Computed values

Within PBE+D3(BJ), TiPBr (Pmmn) is found to have a density of states within about 0.2 eV of the Fermi level of 0.211 states/eV per atom, a shear modulus (Hill average) of 29.76 GPa and a Young's modulus (Hill average) of 69.65 GPa.